Computed values

crystal, space group, system, theory, remark, result
zinc-blende GeSi, F-43m, "interstitial Fe, ordered model, neutral, 2 unpaired electrons", hybrid DFT (HSE06), "from a small supercell, whose images affect the defect strongly", isotropic on-site force constant of Fe 4.8 eV/Å²
orthorhombic Hf0.5Zr0.5O2(100)/amorphous SiO2 stack, -, O atom (bonded to 2 Zr at 2.10 to 2.20 Å and 2 Hf at 2.28 to 2.42 Å; 2.1 Å from the defect's centre; 2.5 Å into the orthorhombic Hf0.5Zr0.5O2 from the interface) at an O vacancy (charge +2; 3.0 Å into the orthorhombic Hf0.5Zr0.5O2 from the interface) in a stack, PBEsol ΔSCF on HSE06 geometries, atoms' shifts narrowly missed their lab check; one small model of the interface; the alloy is an ordered stand-in, "O 1s core-level shift (CLS) referenced to the same atom in the defect-free cell 0.33 eV; initial-state contribution to the O 1s core-level shift relative to the same atom without the defect 0.49 eV; O 1s chemical shift due to final-state effects, relative to the same atom in the defect-free system -0.16 eV"
AbA CaC AbA polytype of 3-layer H-MoTe2, -, "sites labeled bottom to top, uppercase for anions, carriers induced equally by top and bottom gates, Fermi-Dirac occupations at 300 K, frozen geometry", r2SCAN+rVV10, not checked against measurements; rough if the carriers fill a light pocket, Fermi level position with respect to the VBM for 3×10¹³ holes/cm² 0 meV; Fermi level position with respect to the VBM for 1×10¹³ holes/cm² 35 meV; Fermi level position with respect to the VBM for 0.3×10¹³ holes/cm² 64 meV; Fermi level (CBM set to zero) when doped with 0.3×10¹³ electrons per square centimetre -83 meV; Fermi level (CBM set to zero) when doped with 1×10¹³ electrons per square centimetre -50 meV; Fermi level (CBM set to zero) when doped with 3×10¹³ electrons per square centimetre -20 meV
rhombohedral GaInZnO4, R3m, "aluminum substituting for indium (AlIn), ordered model, q = 0, orientational average", PBEsol (partly with r2SCAN force constants) + T-matrix and Boltzmann transport, "the same calculation in r2SCAN missed its lab check; the real, disordered material conducts heat much less well", "threshold defect concentration (10% decrease in lattice thermal conductivity κ_lat, 300 K) 1.4e+20 cm^-3"